Q: What does PET-OMAD-S (machine-learned potential) give for Bi2ScAlO6 in R3?
A: The volume is 12 Å³/atom.